Relaxed structures from a DFT study of Ni on In's site in InAlP2 (P-4m2)

They can include metastable forms and reference structures, such as a clean host or a free molecule. Learned potentials proposed many of the starting structures, and made any amorphous part.

A periodic cell (Al12In11NiP24, charge -1, atomic moments summing to 1.6 μB), relaxed in r2SCAN with forces of up to 0.15 eV/Å left:
48
Lattice="-4.0164 -8.0328 -5.6938 4.0164 -8.0328 5.6938 -8.0328 4.0164 5.6938" pbc="T T T"
Al -2.071 -10.022 -2.896
Al -6.007 -6.02 -2.85
Al -2.052 -6.027 -2.849
P -1.997 -12.053 -1.584
P -6.034 -8.029 -1.549
P -2.012 -8.038 -1.55
P -6.064 -4.016 -1.536
P -2.003 -4.017 -1.548
In -3.986 -12.06 -0.001
In -0.001 -12.124 0.031
In -4.023 -8.045 0.015
In -0.002 -8.04 0.011
In -8.144 -4.023 -0.039
In -4.026 -4.003 -0.005
In 0.001 -3.925 0.032
P 0.002 -1.78 1.387
P -0.016 -14.189 1.528
P -8.052 -6.017 1.55
P -8.06 -2.022 1.546
P -4.026 -10.06 1.578
P 0.017 -10.063 1.558
P -4.014 -6.021 1.557
P 0.024 -6.008 1.551
P -4.007 -1.997 1.555
Al -1.994 -10.052 2.849
Al -6.037 -6.042 2.845
Al -1.984 -6.025 2.845
Al -6.036 -2.013 2.826
Al -1.941 -1.969 2.786
Al -6.053 -10.113 2.882
Al 2.035 -6.087 2.883
P -6.036 -8.063 4.132
P -1.964 -8.036 4.141
P -6.032 -4.023 4.128
P -1.972 -3.991 4.107
P -6.047 -0.006 4.119
P -6.226 -12.099 4.213
P 2.214 -8.067 4.231
Ni -8.022 -11.93 5.7
In -4.002 -8.051 5.674
In 0.112 -8.037 5.662
In -3.997 -4.012 5.665
In -4.04 0.005 5.686
P -4.016 -6.035 7.213
P 0.002 -6.037 7.247
P -4.018 -2.01 7.233
Al -2.025 -6.006 8.543
Al -5.999 -6.002 8.567

A periodic cell (Al12In11NiP24, charge +1), relaxed in r2SCAN with forces of up to 0.16 eV/Å left:
48
Lattice="-4.0164 -8.0328 -5.6938 4.0164 -8.0328 5.6938 -8.0328 4.0164 5.6938" pbc="T T T"
P -4.015 -6.315 -4.207
Al -2.008 -9.981 -2.824
Al -6.021 -6.067 -2.817
Al -2.01 -6.075 -2.82
P -1.981 -12.037 -1.546
P -6.027 -8.029 -1.494
P -2.005 -8.034 -1.469
P -6.081 -4.043 -1.534
P -2.045 -4.029 -1.543
In -3.98 -12.047 0.021
Ni -12.027 -3.997 0.017
In -8.177 -4.026 -0.002
In -4.054 -4.021 0.036
In -0.006 -3.903 0.004
In -4.029 -8.049 0.075
P -8.058 -2.012 1.536
P 0.005 -1.698 1.467
P -4.005 -10.076 1.619
P 0.044 -10.089 1.588
P -8.055 -6.018 1.561
P -3.993 -6.024 1.595
P 0.066 -5.982 1.578
P -4.002 -1.998 1.564
Al -6.065 -10.057 2.848
Al -6.024 -6.022 2.85
Al -6.042 -2.005 2.834
Al -1.973 -10.061 2.878
Al -1.955 -6.007 2.858
Al -1.99 -1.945 2.857
P -5.987 -8.05 4.134
P -1.874 -8.03 4.139
P -6.019 -4.01 4.127
P -1.941 -3.982 4.116
P -6.054 0.014 4.124
P -6.346 -12.067 4.212
P 2.346 -8.042 4.238
In -3.985 -3.999 5.637
In -7.98 -8.14 5.698
In -3.939 -8.056 5.656
In 0.171 -8.026 5.722
In -7.991 -4.021 5.721
In -4.055 0.028 5.687
P -4.003 -6.027 7.17
P -3.996 -1.998 7.198
P 0.008 -6.011 7.275
Al -5.941 -6.041 8.544
Al -2.061 -6.021 8.515
Al -5.931 -2.001 8.552

A periodic cell (Al12In11NiP24, charge +1, atomic moments summing to 1.4 μB), relaxed in r2SCAN with forces of up to 0.19 eV/Å left:
48
Lattice="-4.0164 -8.0328 -5.6938 4.0164 -8.0328 5.6938 -8.0328 4.0164 5.6938" pbc="T T T"
Al -6.044 -6.07 -2.876
P -2.016 -12.016 -1.574
P -6.05 -4.049 -1.587
P -2.051 -4.043 -1.583
P -6.036 -8.028 -1.537
P -2.02 -8.037 -1.518
In -4.011 -12.037 0.003
In -4.04 -8.049 0.039
In -8.086 -4.042 -0.025
In -4.05 -4.026 -0.002
P -0.025 -14.314 1.414
P 0.008 -1.747 1.408
P -8.022 -6.032 1.549
P -8.033 -2.028 1.529
P -4.022 -2.003 1.529
P -4.039 -10.067 1.597
P 0.019 -10.059 1.578
P -4.006 -6.023 1.56
P 0.032 -5.991 1.569
Al -10.032 -5.968 2.812
Al -6.014 -6.031 2.846
Al -1.992 -6.007 2.845
Al -10.047 -2.072 2.806
Al -6.029 -2.025 2.834
Al -2.01 -1.942 2.807
Al -6.064 -10.07 2.891
Al -2.009 -10.048 2.856
P -6.002 -8.045 4.149
P -1.954 -8.023 4.13
P -6.015 -4.025 4.135
P -1.968 -3.974 4.095
P -6.029 -0.008 4.125
P -6.252 -12.077 4.293
P 2.211 -8.017 4.285
In -8.042 0.055 5.647
In -8.02 -8.084 5.669
In -3.978 -8.041 5.69
In 0.054 -8.013 5.703
Ni 4.003 -8.032 5.675
In -8.012 -4.013 5.689
In -3.987 -3.999 5.659
In -4.035 -0.005 5.696
P -4.011 -6.012 7.222
P -4.009 -2.012 7.245
P -0.035 -6.003 7.259
Al -5.979 -6.014 8.564
Al -2.052 -6.015 8.564
Al -5.98 -2.007 8.567

A periodic cell (Al12In11NiP24, charge +3), relaxed in r2SCAN with forces of up to 0.15 eV/Å left:
48
Lattice="-4.0164 -8.0328 -5.6938 4.0164 -8.0328 5.6938 -8.0328 4.0164 5.6938" pbc="T T T"
P -4.04 -9.065 -3.903
P -4.039 -6.906 -3.874
Al -6.149 -6.106 -2.787
P -2.052 -11.993 -1.605
P -6.099 -4.062 -1.573
P -2.109 -4.08 -1.627
P -6.109 -8.024 -1.406
P -1.964 -8.025 -1.355
In -8.196 -4.039 -0.056
In -4.017 -12.027 0.018
In -4.088 -4.046 0.007
In -4.057 -8.043 0.091
P -8.049 -2.041 1.496
P -4.019 -2.001 1.496
P -4.033 -10.075 1.612
P -8.059 -5.988 1.556
P -3.998 -6.013 1.575
P 0.058 -6.006 1.644
P 0.036 -10.086 1.653
Al -6.091 -10.058 2.814
Al -6.013 -5.998 2.818
Al -6.03 -2.036 2.785
Al -2.026 -10.064 2.875
Al -2 -6.003 2.863
Al -9.978 -5.877 2.896
Al -9.969 -2.137 2.872
Al -2.115 -1.897 2.883
P -6.344 -12.091 4.129
P -5.955 -8.046 4.084
P -1.897 -8.034 4.112
P -6.024 -4.01 4.119
P -1.942 -3.952 4.075
P -6.022 0.003 4.067
P 2.331 -8.065 4.174
In -7.994 -7.667 5.429
In -8.063 -0.407 5.409
In -3.98 -3.994 5.598
In -3.933 -8.069 5.651
In 0.157 -8.034 5.655
In -7.937 -4.029 5.784
In -4.121 0.034 5.751
P -4.01 -6.033 7.115
P -0.02 -6.032 7.214
P -4.013 -2.015 7.184
Al -2.083 -6.034 8.449
Al -5.901 -6.054 8.511
Al -5.905 -1.999 8.546
Ni -3.994 -3.961 11.231

A periodic cell (Al12In11NiP24, charge +3, atomic moments summing to 1.3 μB), relaxed in r2SCAN with forces of up to 0.17 eV/Å left:
48
Lattice="-4.0164 -8.0328 -5.6938 4.0164 -8.0328 5.6938 -8.0328 4.0164 5.6938" pbc="T T T"
Al -6.034 -6.076 -2.864
Al -2.015 -6.087 -2.856
P -1.997 -12.016 -1.558
P -6.087 -4.055 -1.57
P -2.058 -4.05 -1.563
P -6.04 -8.034 -1.527
P -2.016 -8.039 -1.501
In -4.005 -12.03 -0.024
In -4.039 -8.049 0.021
In -8.13 -4.036 -0.004
In -4.067 -4.033 -0.011
P -0.009 -14.321 1.419
P 0.001 -1.733 1.407
P -8.046 -6.037 1.544
P -8.059 -2.017 1.522
P -4.03 -10.073 1.634
P 0.034 -10.067 1.592
P -4.004 -6.03 1.592
P 0.055 -5.995 1.583
P -4.024 -2.007 1.55
Al -10.034 -5.964 2.838
Al -6.03 -6.021 2.844
Al -1.963 -6.002 2.841
Al -6.053 -2.022 2.829
Al -2.004 -1.946 2.814
Al -1.981 -10.054 2.862
Al -6.087 -10.039 2.866
P -5.994 -8.037 4.14
P -1.915 -8.022 4.13
P -6.031 -4.017 4.125
P -1.969 -3.972 4.099
P -6.052 -0.006 4.119
P -6.342 -12.067 4.263
P 2.301 -8.031 4.263
In -4 -3.998 5.628
In -8 -8.08 5.677
In -3.959 -8.047 5.659
In 0.102 -8.02 5.701
Ni 4.007 -8.028 5.698
In -8.008 -4.017 5.702
In -8.052 0.047 5.664
In -4.057 0.009 5.668
P -4.02 -6.017 7.189
P -4.007 -2.006 7.212
P -0.028 -5.993 7.279
Al -2.088 -6.037 8.535
Al -5.964 -6.052 8.551
Al -5.951 -1.979 8.555

A periodic cell (Al12In11NiP24, charge -3), relaxed in r2SCAN with forces of up to 0.16 eV/Å left:
48
Lattice="-4.0164 -8.0328 -5.6938 4.0164 -8.0328 5.6938 -8.0328 4.0164 5.6938" pbc="T T T"
Al -2.111 -10.023 -2.928
Al -5.923 -6.018 -2.937
Al -2.108 -6.011 -2.929
P -1.994 -12.033 -1.58
P -6.026 -8.017 -1.571
P -2.019 -8.018 -1.574
P -6.025 -4.016 -1.579
P -1.996 -3.997 -1.579
In -8.154 -4.007 -0.113
In -3.986 -12.059 -0.004
In -4.023 -8.038 -0.008
In -0.02 -8.015 -0.003
In -4.01 -3.978 -0.024
In -0.008 -12.142 0.073
In -0.014 -3.888 0.075
P 0.002 -14.3 1.374
P -0.004 -1.729 1.376
P -8.058 -5.992 1.529
P -4.024 -6.008 1.544
P -8.056 -2.017 1.527
P -4.006 -1.974 1.545
P -4.032 -10.042 1.569
P 0.022 -10.022 1.561
P 0.013 -6.008 1.562
Al -1.994 -10.027 2.841
Al -6.055 -6.026 2.832
Al -2 -6.023 2.845
Al -6.038 -1.978 2.818
Al -1.91 -1.972 2.759
Al -6.054 -10.128 2.917
Al 2.022 -9.922 2.933
Al 2.02 -6.106 2.93
P -6.045 -8.035 4.132
P -6.028 -4.001 4.124
P -1.989 -3.99 4.112
P -6.052 0.022 4.134
P -1.995 -8.021 4.153
P -6.303 -12.041 4.292
P 2.288 -8.012 4.315
In 0.137 -7.999 5.628
Ni -8.02 -12.038 5.694
In -4.027 -8.013 5.698
In -4 -4.003 5.685
In -4.027 0.014 5.68
P -4.025 -1.998 7.24
P -4.018 -6.001 7.252
P 0.002 -6.017 7.265
Al -2.014 -5.92 8.606

A periodic cell (Al12In11NiP24, charge -2, atomic moments summing to 0.9 μB), relaxed in r2SCAN:
48
Lattice="-4.0164 -8.0328 -5.6938 4.0164 -8.0328 5.6938 -8.0328 4.0164 5.6938" pbc="T T T"
Al -2.081 -10.033 -2.892
Al -5.951 -6.04 -2.904
Al -2.074 -6.028 -2.899
P -1.993 -12.059 -1.576
P -6.031 -8.035 -1.559
P -2.007 -8.03 -1.565
P -6.016 -4.029 -1.568
P -1.997 -4.006 -1.578
In -8.115 -4.017 -0.078
In -0.002 -12.172 0.05
In -3.986 -12.07 0
In -4.016 -8.041 -0.005
In -0.012 -8.032 0.011
In -4.003 -3.998 -0.014
In -0.015 -3.892 0.051
P 0.008 -14.299 1.433
P -0.01 -1.771 1.445
P 0.009 -10.068 1.542
P -8.055 -6.003 1.545
P 0.014 -5.996 1.547
P -8.044 -2.027 1.542
P -4.02 -10.049 1.558
P -4.025 -6.021 1.551
P -4.015 -1.989 1.552
Al -1.995 -10.048 2.842
Al -6.048 -6.036 2.846
Al -1.996 -6.032 2.84
Al -6.034 -1.991 2.837
Al -1.947 -1.994 2.795
Al -6.034 -10.122 2.893
Al 2.011 -9.965 2.895
Al 2.016 -6.104 2.902
P -6.041 -8.054 4.131
P -1.999 -8.036 4.145
P -6.03 -4.013 4.135
P -1.99 -4.014 4.126
P -6.048 0.022 4.138
P -6.212 -12.048 4.254
P 2.2 -8.039 4.263
In 0.099 -8.025 5.643
In -4.021 -8.034 5.696
In -4.002 -4.014 5.693
In -4.03 0.007 5.694
P -4.02 -2.007 7.25
P -4.016 -6.021 7.25
P 0.007 -6.039 7.256
Al -2.008 -5.946 8.581
Ni -4.011 -4.025 11.375

A periodic cell (Al12In11NiP24, atomic moments summing to 0.8 μB), relaxed in r2SCAN:
48
Lattice="-4.0164 -8.0328 -5.6938 4.0164 -8.0328 5.6938 -8.0328 4.0164 5.6938" pbc="T T T"
Al -6.033 -6.051 -2.854
Al -2.019 -6.059 -2.852
P -2.011 -12.043 -1.585
P -6.056 -4.035 -1.558
P -2.027 -4.027 -1.567
P -6.039 -8.028 -1.534
P -2.008 -8.037 -1.523
Ni -0.009 -16 0.006
In -3.998 -12.052 0.001
In -4.03 -8.045 0.031
In -8.128 -4.025 -0.035
In -4.037 -4.014 0
P 0.001 -1.74 1.416
P -0.01 -14.269 1.497
P -8.039 -6.013 1.549
P 0.032 -5.987 1.549
P -8.046 -2.024 1.539
P -4.02 -2.001 1.546
P -4.026 -10.063 1.584
P 0.019 -10.087 1.558
P -4.011 -6.021 1.562
Al -10.06 -5.979 2.815
Al -6.029 -6.033 2.847
Al -1.983 -6.017 2.839
Al -6.037 -2.013 2.833
Al -1.987 -1.951 2.805
Al -6.055 -10.096 2.879
Al -1.997 -10.055 2.852
P -6.016 -8.057 4.132
P -1.957 -8.032 4.132
P -6.027 -4.02 4.131
P -1.97 -3.984 4.098
P -6.042 0.003 4.122
P -6.246 -12.081 4.245
P 2.215 -8.051 4.244
In -8.024 -8.121 5.679
In -3.988 -8.047 5.678
In 0.091 -8.033 5.677
In -8.018 -4.024 5.707
In -3.993 -4.006 5.659
In -4.044 0.007 5.697
In -8.039 0.097 5.682
P -4.015 -6.025 7.211
P -0.015 -6.026 7.248
P -4.012 -2.012 7.233
Al -2.041 -6.002 8.548
Al -5.992 -6.01 8.557
Al -5.987 -2.046 8.564

A periodic cell (Al12In11NiP24, atomic moments summing to 2.1 μB), relaxed in r2SCAN with forces of up to 0.21 eV/Å left:
48
Lattice="-4.0164 -8.0328 -5.6938 4.0164 -8.0328 5.6938 -8.0328 4.0164 5.6938" pbc="T T T"
Al -6.012 -6.059 -2.895
P -2.01 -12.019 -1.569
P -6.027 -8.038 -1.561
P -6.049 -4.045 -1.582
P -2.035 -4.049 -1.579
P -2.023 -8.042 -1.547
In -4.008 -12.044 0.004
In -4.034 -8.048 0.019
In -8.093 -4.03 -0.028
In -4.04 -4.024 -0.011
In -0.012 -3.983 -0.009
Ni -0.008 -0.001 0.005
P -0.014 -14.243 1.396
P -0.006 -1.821 1.394
P -8.031 -6.027 1.538
P -8.037 -2.02 1.531
P -4.023 -2.013 1.538
P -4.035 -10.059 1.592
P 0.023 -10.045 1.577
P -4.007 -6.024 1.554
P 0.036 -6.014 1.573
Al -10.065 -5.993 2.791
Al -6.021 -6.026 2.84
Al -1.987 -6.019 2.845
Al -10.073 -2.051 2.791
Al -6.032 -2.013 2.835
Al -1.986 -1.976 2.791
Al -6.06 -10.066 2.898
Al -2.001 -10.047 2.853
P -6.005 -8.029 4.144
P -1.96 -8.029 4.14
P -6.019 -4.018 4.134
P -1.978 -3.989 4.105
P -6.037 -0.006 4.131
P -6.243 -12.05 4.284
P 2.208 -8.028 4.285
In -8.018 -8.065 5.693
In -3.985 -8.03 5.694
In 0.063 -8.02 5.706
In -8.028 -4.016 5.69
In -3.994 -4.002 5.671
In -4.025 -0.002 5.683
P -4.015 -6.012 7.235
P -4.008 -2.005 7.242
P -0.031 -6.007 7.268
Al -5.988 -6.005 8.586
Al -2.052 -5.997 8.585
Al -5.978 -2.023 8.587

A periodic cell (Al12In11NiP24, charge +2, atomic moments summing to 0.7 μB), relaxed in r2SCAN with forces of up to 0.17 eV/Å left:
48
Lattice="-4.0164 -8.0328 -5.6938 4.0164 -8.0328 5.6938 -8.0328 4.0164 5.6938" pbc="T T T"
Ni -4.012 -8.029 -5.681
Al -6.036 -6.075 -2.842
P -6.064 -4.05 -1.56
P -2.05 -4.046 -1.551
P -1.992 -12.017 -1.546
P -6.018 -8.031 -1.519
P -2.013 -8.039 -1.489
In -3.992 -12.035 0.021
In -8.108 -4.033 0.014
In -4.054 -4.031 0.028
In -4.03 -8.049 0.066
P 0 -14.319 1.431
P 0.007 -1.734 1.423
P -8.043 -2.013 1.535
P -4.009 -2.008 1.55
P -4.017 -10.071 1.624
P 0.042 -10.066 1.599
P -8.029 -6.033 1.558
P -3.988 -6.026 1.584
P 0.063 -5.997 1.592
Al -10.017 -5.964 2.847
Al -10.032 -2.07 2.847
Al -6.029 -2.016 2.841
Al -2.005 -1.948 2.84
Al -1.984 -10.055 2.875
Al -6.061 -10.036 2.874
Al -6.002 -6.015 2.851
Al -1.963 -6 2.858
P -1.895 -8.023 4.135
P -6.013 -4.013 4.137
P -1.946 -3.976 4.112
P -6.035 -0.003 4.134
P -5.98 -8.032 4.15
P -6.324 -12.062 4.27
P 2.308 -8.032 4.276
In -3.978 -3.996 5.647
In -7.986 -8.083 5.684
In -3.94 -8.042 5.676
In 0.107 -8.021 5.742
In -7.995 -4.016 5.705
In -4.033 0.011 5.688
In -8.037 0.052 5.673
P -4.003 -6.015 7.207
P -3.991 -2.004 7.227
P -0.013 -6.001 7.274
Al -2.063 -6.035 8.549
Al -5.95 -6.05 8.559
Al -5.936 -1.979 8.562

A periodic cell (Al24In23NiP48, charge -1, atomic moments summing to 1.6 μB), relaxed in r2SCAN with forces of up to 0.11 eV/Å left:
96
Lattice="0 8.0328 11.3876 8.0328 -12.0491 0 8.0328 12.0491 0" pbc="T T T"
Ni 8.086 -11.953 0.01
In 8.029 -8.146 0.046
In 8.033 -4.037 0.004
In 4.004 4.006 0.002
In 8.032 4.047 0.002
In 12.058 4.008 0.003
In 8.034 8.161 0.021
P 8.026 10.277 1.41
P 7.999 -10.214 1.523
P 8.03 -6.064 1.542
P 3.996 -1.993 1.541
P 8.029 -2.012 1.547
P 12.062 -1.995 1.543
P 3.99 1.994 1.547
P 12.056 1.999 1.55
P 4.016 6.026 1.544
P 12.046 6.028 1.545
P 8.031 6.077 1.53
P 8.028 2.025 1.554
Al 6.021 -6.026 2.844
Al 10.037 -6.027 2.842
Al 6.006 -2.001 2.831
Al 10.05 -2.001 2.831
Al 1.955 1.988 2.828
Al 6.003 2.01 2.837
Al 10.048 2.015 2.844
Al 14.074 2 2.848
Al 6.029 6.041 2.838
Al 10.031 6.043 2.839
Al 6.079 10.085 2.791
Al 9.977 10.084 2.789
P 6.022 -4.01 4.131
P 10.044 -4.011 4.13
P 6.021 0.002 4.14
P 10.04 0.003 4.14
P 2.003 4.007 4.127
P 6.022 4.025 4.137
P 10.045 4.032 4.145
P 14.05 4.018 4.142
P 6.036 8.063 4.113
P 10.025 8.066 4.114
P 2.014 -0.004 4.161
P 14.046 -0.003 4.162
In 8.03 -8.034 5.686
In 8.033 -4.019 5.689
In 4.021 -0.017 5.715
In 8.031 -0.005 5.694
In 12.041 -0.011 5.711
In 4.006 4.018 5.692
In 8.03 4.022 5.695
In 12.055 4.032 5.712
In 4.029 8.045 5.679
In 8.03 8.038 5.684
In 12.036 8.047 5.679
In 8.03 12.041 5.698
P 8.032 -6.031 7.227
P 8.031 -2.012 7.237
P 8.031 2.01 7.245
P 4.015 6.032 7.236
P 8.035 6.034 7.246
P 8.031 14.053 7.245
P 4.019 2.007 7.251
P 12.04 2.009 7.254
P 12.064 6.051 7.258
P 3.995 10.027 7.266
P 8.031 10.032 7.256
P 12.075 10.02 7.276
Al 6.017 6.031 8.542
Al 10.047 6.035 8.547
Al 1.994 6.055 8.548
Al 6.013 10.033 8.548
Al 10.046 10.03 8.549
Al 6.022 14.068 8.548
Al 10.037 14.064 8.548
Al 6.061 -2.075 8.598
Al 10.009 -2.072 8.58
Al 6.026 1.994 8.555
Al 10.032 1.992 8.558
Al 14.088 6.08 8.58
P 6.037 -0.021 9.843
P 10.024 -0.026 9.843
P 2.001 4.027 9.829
P 6.025 4.016 9.836
P 10.041 4.015 9.836
P 14.066 4.031 9.83
P 10.043 12.048 9.836
P 6.021 12.051 9.836
P 1.814 7.994 9.902
P 5.997 8.032 9.851
P 10.071 8.034 9.858
P 14.293 8.015 9.962
In 3.905 8.033 11.344
In 4.003 4.029 11.384
In 12.061 4.029 11.385
In 8.031 8.04 11.386
In 12.163 8.036 11.35

A periodic cell (Al24In23NiP48, charge +1, atomic moments summing to 1.5 μB), relaxed in r2SCAN:
96
Lattice="0 8.0328 11.3876 8.0328 -12.0491 0 8.0328 12.0491 0" pbc="T T T"
In 4.019 -4.01 0
Ni 16.056 -0.001 0.003
In 4.014 4.02 0.003
In 12.05 4.021 0.003
P 8.035 -10.286 1.439
P 8.032 10.286 1.435
P 8.031 -6.089 1.527
P 4.014 -1.994 1.538
P 8.032 -2.018 1.537
P 12.048 -1.997 1.541
P 4.016 2.006 1.543
P 8.032 2.037 1.549
P 12.049 2.002 1.54
P 4.015 6.031 1.548
P 12.046 6.03 1.549
P 8.029 6.104 1.535
Al 6.024 -6.041 2.831
Al 10.035 -6.04 2.83
Al 6.022 -2.002 2.833
Al 10.038 -2.002 2.834
Al 2.001 1.956 2.813
Al 6.018 2.022 2.846
Al 10.043 2.017 2.844
Al 14.062 1.951 2.81
Al 6.022 6.057 2.837
Al 10.036 6.055 2.837
Al 6.031 10.098 2.808
Al 10.032 10.102 2.807
P 6.022 -4.022 4.118
P 10.044 -4.021 4.119
P 6.023 0.003 4.139
P 10.041 0.002 4.142
P 1.988 3.989 4.109
P 6.019 4.043 4.139
P 10.044 4.038 4.137
P 14.074 3.984 4.105
P 6.043 8.075 4.113
P 10.021 8.078 4.108
P 2.02 -0.001 4.175
P 14.045 -0.004 4.173
In 8.029 -8.037 5.677
In 8.032 -4.011 5.667
In 4.04 -0.006 5.723
In 8.031 0.008 5.686
In 12.026 -0.005 5.721
In 3.994 4.023 5.684
In 8.032 4.028 5.687
In 12.066 4.016 5.681
In 8.032 8.044 5.684
In 4.022 8.053 5.67
In 12.042 8.054 5.667
In 8.03 12.05 5.708
P 8.031 -6.015 7.223
P 8.032 -2.013 7.231
P 8.031 2.012 7.242
P 8.028 6.035 7.241
P 12.074 6.048 7.241
P 3.983 6.053 7.249
P 8.033 14.072 7.247
P 4.015 2.02 7.251
P 12.046 2.018 7.253
P 3.985 10.023 7.276
P 8.03 10.036 7.255
P 12.074 10.015 7.277
Al 6.026 2.01 8.542
Al 10.034 2.013 8.542
Al 6.01 6.035 8.534
Al 10.047 6.035 8.53
Al 6.012 10.045 8.545
Al 10.044 10.043 8.549
Al 6.024 14.068 8.542
Al 10.036 14.069 8.547
Al 6.065 -2.036 8.574
Al 9.997 -2.036 8.574
Al 1.965 6.062 8.568
Al 14.09 6.062 8.558
P 6.025 -0.012 9.837
P 10.041 -0.011 9.836
P 2.011 4.04 9.837
P 6.022 4.02 9.827
P 10.045 4.024 9.83
P 14.053 4.043 9.832
P 5.992 8.039 9.839
P 10.068 8.034 9.84
P 6.017 12.06 9.836
P 10.046 12.058 9.837
P 1.783 8.037 9.976
P 14.274 8.033 9.971
In 8.034 -0.104 11.375
In 8.032 3.991 11.373
In 12.047 4.025 11.386
In 3.94 8.04 11.362
In 8.029 8.043 11.38
In 12.117 8.034 11.361
In 8.03 12.094 11.378
In 8.031 16.182 11.368

A periodic cell (Al24In23NiP48, charge -2, atomic moments summing to 0.9 μB), relaxed in r2SCAN:
96
Lattice="0 8.0328 11.3876 8.0328 -12.0491 0 8.0328 12.0491 0" pbc="T T T"
In 3.996 -3.997 0.002
In 8.031 -4.043 0.009
In 12.065 -4 0.003
In 4.001 3.998 0.001
In 8.032 4.046 0.008
In 12.065 3.997 0.001
In 8.034 -8.188 0.056
In 8.027 8.189 0.054
P 8.038 -10.299 1.447
P 8.026 10.294 1.449
P 8.029 -6.075 1.537
P 3.995 -1.989 1.546
P 12.063 -1.992 1.549
P 4 1.989 1.547
P 12.065 1.987 1.546
P 4.013 6.022 1.545
P 12.047 6.023 1.543
P 8.03 6.075 1.537
P 8.029 -2.016 1.555
P 8.031 2.016 1.552
Al 6.025 -6.035 2.846
Al 10.032 -6.035 2.845
Al 6 -2.006 2.836
Al 10.055 -2.006 2.837
Al 1.939 1.979 2.796
Al 6.004 2.005 2.836
Al 10.057 2.007 2.835
Al 14.127 1.976 2.794
Al 6.025 6.032 2.844
Al 10.033 6.034 2.843
Al 6.091 10.065 2.797
Al 9.965 10.07 2.794
P 6.025 -4.017 4.136
P 10.039 -4.018 4.136
P 6.026 0 4.146
P 10.038 0.002 4.146
P 1.998 3.998 4.126
P 6.02 4.016 4.143
P 10.045 4.018 4.142
P 14.068 3.996 4.123
P 6.028 8.046 4.126
P 10.034 8.05 4.122
P 2.014 -0.002 4.15
P 14.054 -0.003 4.151
In 8.032 -8.018 5.696
In 8.031 -4.021 5.704
In 4.009 -0.013 5.705
In 8.031 -0.017 5.709
In 12.056 -0.013 5.703
In 3.997 4.026 5.697
In 8.032 4.02 5.695
In 12.068 4.025 5.693
In 4.025 8.037 5.691
In 8.032 8.036 5.683
In 12.036 8.038 5.691
In 8.034 12.048 5.688
P 4.016 2.008 7.25
P 8.031 2.01 7.249
P 12.043 2.009 7.247
P 8.029 6.03 7.246
P 8.032 10.037 7.25
P 8.03 14.058 7.247
P 8.03 -6.023 7.252
P 8.032 -2.019 7.254
P 3.999 6.036 7.256
P 12.056 6.033 7.253
P 4.001 10.031 7.261
P 12.063 10.03 7.264
Al 6.014 6.032 8.545
Al 10.043 6.032 8.546
Al 6.018 10.033 8.544
Al 10.043 10.031 8.546
Al 6.04 -2.099 8.6
Al 10.024 -2.094 8.597
Al 6.022 1.988 8.558
Al 10.037 1.989 8.559
Al 1.988 6.111 8.598
Al 14.066 6.108 8.592
Al 6.022 14.078 8.553
Al 10.034 14.079 8.556
P 6.042 -0.029 9.838
P 10.025 -0.027 9.839
P 1.988 4.043 9.84
P 6.023 4.012 9.84
P 10.04 4.012 9.84
P 14.07 4.042 9.836
P 6.01 8.033 9.849
P 6.024 12.054 9.836
P 10.041 12.053 9.837
P 10.056 8.031 9.851
P 1.804 8.037 9.963
P 14.262 8.025 9.962
In 3.904 8.034 11.329
In 12.162 8.028 11.33
Ni 0.002 8.028 11.38
In 8.033 8.032 11.38

A periodic cell (Al24In23NiP48, atomic moments summing to 2.1 μB), relaxed in r2SCAN:
96
Lattice="0 8.0328 11.3876 8.0328 -12.0491 0 8.0328 12.0491 0" pbc="T T T"
In 8.035 -8.113 0.011
In 4.013 -4.012 0
In 12.05 -4.012 0.001
In 8.031 0.007 0.003
In 4.013 4.017 0.005
In 8.031 4.047 0.005
In 12.053 4.018 0.005
In 8.032 8.115 0.005
Ni 8.025 12.046 0.017
P 8.032 -10.238 1.433
P 8.033 10.232 1.428
P 8.031 -6.065 1.537
P 4.012 -2 1.543
P 8.032 -2.018 1.542
P 12.052 -2.003 1.545
P 4.012 2.003 1.548
P 12.053 2.003 1.547
P 8.03 6.074 1.547
P 8.033 2.028 1.557
P 4.014 6.028 1.553
P 12.047 6.028 1.554
Al 6.026 -6.036 2.842
Al 10.033 -6.036 2.842
Al 6.02 -2.005 2.839
Al 10.04 -2.006 2.84
Al 1.983 1.967 2.81
Al 14.08 1.964 2.809
Al 6.022 6.043 2.848
Al 10.036 6.043 2.848
Al 6.049 10.079 2.804
Al 10.015 10.081 2.804
Al 6.015 2.015 2.85
Al 10.047 2.012 2.851
P 6.023 -4.019 4.131
P 10.043 -4.02 4.133
P 6.022 0 4.144
P 10.041 -0.002 4.146
P 1.99 3.991 4.117
P 6.017 4.033 4.148
P 10.048 4.031 4.147
P 14.072 3.989 4.114
P 6.037 8.065 4.122
P 10.026 8.067 4.119
P 2.014 -0.006 4.161
P 14.05 -0.008 4.161
In 8.03 -8.034 5.688
In 8.031 -4.014 5.687
In 4.028 -0.011 5.718
In 8.031 0.002 5.696
In 12.037 -0.009 5.716
In 3.992 4.023 5.694
In 8.033 4.026 5.696
In 12.071 4.02 5.694
In 4.022 8.046 5.684
In 8.032 8.04 5.69
In 12.042 8.047 5.681
In 8.031 12.047 5.703
P 8.031 -6.022 7.234
P 8.032 -2.011 7.24
P 8.03 2.012 7.244
P 8.029 6.035 7.247
P 8.032 14.062 7.246
P 4.013 2.014 7.25
P 12.048 2.013 7.252
P 3.983 6.046 7.26
P 12.076 6.046 7.255
P 3.988 10.024 7.277
P 8.031 10.036 7.255
P 12.074 10.018 7.277
Al 6.024 2.006 8.546
Al 10.035 2.007 8.546
Al 6.009 6.033 8.541
Al 10.047 6.034 8.539
Al 6.014 10.04 8.549
Al 6.025 14.063 8.546
Al 10.036 14.061 8.548
Al 6.063 -2.037 8.589
Al 9.999 -2.041 8.589
Al 1.966 6.057 8.585
Al 14.092 6.059 8.58
Al 10.045 10.038 8.55
P 6.028 -0.005 9.842
P 10.039 -0.006 9.84
P 2.005 4.023 9.838
P 6.021 4.018 9.831
P 10.044 4.021 9.831
P 14.058 4.027 9.836
P 5.996 8.036 9.847
P 10.068 8.034 9.848
P 6.022 12.053 9.84
P 10.042 12.051 9.841
P 1.795 8.032 9.973
P 14.263 8.033 9.968
In 8.032 3.996 11.38
In 3.939 8.036 11.37
In 12.121 8.033 11.371
